Calculated properties

At the HSE06 on r²SCAN+rVV10 geometries level, Y on the Zr sublattice paired with a missing O atom at the 180° ferroelectric domain wall on (010) in polar orthorhombic (Pca2₁) ZrO2 (for a complex in the +1 charge state at (0, 0, 0) and (-0.25, -0.25, -0.25) of the nonpolar parent cell, 3-fold oxygen site, one complex per 54 Å² of Pbca-like wall, tetragonal distortion inverted, polar layers in registry) (remark: not checked against measurements; uncorrected for its images' field, which can attract the wall) shows a binding energy of the defect to the domain wall, positive for attraction of -0.011 eV and an unsigned energy difference of the defect between the two domains of 0.675 eV.